First-principles data

1. ScNb6Sn6 (space group P6/mmm): r²SCAN resistivity–mean free path product along the worst axis 52.5 ×10⁻¹⁶ Ω m²
2. Au6 Ga1 Sn1 Sr2 (space group Pmmn): r²SCAN resistivity–mean free path product along the worst axis 26.3 ×10⁻¹⁶ Ω m²